Calculated properties

We ran r2SCAN on Mg7Pd in P21/m and found that its net magnetic moment μ is 0.00 μB/atom. We ran r2SCAN on La3Pt4Ge4 in P-4m2 and found that its net magnetic moment μ is 0.00 μB/atom. When TiPN3 in Pm is calculated with r²SCAN+rVV10, the net magnetic moment μ is 0.00 μB/atom. We ran rev-vdW-DF2 on LiBa2Pt3 in R-3m and found that its net magnetic moment μ is 0.00 μB/atom. When UVN3 in Pnma is calculated with PBE, the net magnetic moment μ is 0.00 μB/atom. We ran r2SCAN on CaCu5 in P6/mmm and found that its net magnetic moment μ is 0.00 μB/atom. We ran HSE06 on TlAg3Se2 in P-3m1 and found that its net magnetic moment μ is 0.00 μB/atom. When AgCuFeF6 in C2 is calculated with r2SCAN, the net magnetic moment μ is 0.44 μB/atom. We ran PBEsol on acanthite Ag2S and found that its net magnetic moment μ is 0.00 μB/atom. We ran r²SCAN+rVV10 on Cu2V4O11 in C2/m and found that its net magnetic moment μ is 0.00 μB/atom. We ran r2SCAN on CsNi2As2 in C2/c and found that its net magnetic moment μ is 0.00 μB/atom. We ran r2SCAN on ordered Zr0.2Ti0.8N in C2/m and found that its net magnetic moment μ is 0.00 μB/atom. When KNaPdC2 in P3m1 is calculated with r2SCAN, the net magnetic moment μ is 0.00 μB/atom. We ran r2SCAN on NaHS in R3m and found that its net magnetic moment μ is 0.00 μB/atom. We ran r²SCAN+rVV10 on Y4Bi2Te3 in P-3m1 and found that its net magnetic moment μ is 0.00 μB/atom. When NaTe in P21/c is calculated with r²SCAN+rVV10, the net magnetic moment μ is 0.00 μB/atom.